We ran transition-state theory on optB88-vdW//r2SCAN+rVV10 (no better than guessing on published processes) on the initial uptake of tetrakis(dimethylamido)hafnium after the inhibitor bis(dimethylamino)dimethylsilane (100 Pa; a full layer wherever it stays) on bare Mo(110) versus amorphous HfO2 with 6.7 OH per nm² (precursor at 10 Pa) (remark: r2SCAN+rVV10 missed its lab check on sticking probabilities; first steps on ideal surfaces, not a film's selectivity; one patch of a glass that a learned potential made; the limits are for a further step that takes 1 s or no time; this approach missed its lab check on selectivity; uptake on HfO2 is rough; uptake on Mo(110) may be too high) and found that its lower bound on log10 of the ratio of uptake rates, Mo(110) to HfO2, at 150 °C is -11.5, its lower bound on log10 of the ratio of uptake rates, Mo(110) to HfO2, at 250 °C is -9.1, its lower bound on log10 of the ratio of uptake rates, Mo(110) to HfO2, at 350 °C is -7.4, its upper limit of the log10 uptake-rate ratio Mo(110)/HfO2 at 150 °C is -4.6, its upper limit of the log10 uptake-rate ratio Mo(110)/HfO2 at 250 °C is -3.4 and its upper limit of the log10 uptake-rate ratio Mo(110)/HfO2 at 350 °C is -2.6.